Simulation summary

When the (111) surface of CaPtSi in #198 is calculated with r2SCAN meta-GGA, the surface energy is 1.3 J m⁻².